orthorhombic SrCaSi in Pnma, (100) facet by r2SCAN+rVV10 -> surface energy 0.79 J/m²
Nb2AuAl3 in P4/mmm by rev-vdW-DF2 -> energy of formation -0.29 eV per atom